Computed values

When the reaction HfCp(NMe2)3 → C11H22HfN3* + H* (by C-H scission; HfCp(NMe2)3 = (cyclopentadienyl)tris(dimethylamido)hafnium) at a full inhibitor layer of benzenethiol (bound by PhSH → C6H5S* + ½ H2; 1.9 per nm²) on bare Ru(0001) (1.57 nm² cell) is calculated with r2SCAN+rVV10 (remark: the inhibitors move aside, over an unknown barrier), the net Bader charge of the reacting C atom at the TS is -0.27 e and the net Bader charge of the reacting H atom at the TS is -0.01 e. When the reaction Hf(NMe2)4 → C8H23HfN4* + H* (by C-H scission; Hf(NMe2)4 = tetrakis(dimethylamido)hafnium) at a full inhibitor layer of (dimethylamino)dimethyl(octyl)silane (bound by SiMe2(nOct)(NMe2) → SiC11H26N* + CH3*; 1.3 per nm²), less one molecule per cell, on clean (110) surface of tungsten (cell footprint 1.48 nm²) is calculated with r2SCAN+rVV10, the net Bader charge of the reacting C atom at the TS is 0.22 e and the net Bader charge of the reacting H atom at the TS is -0.20 e.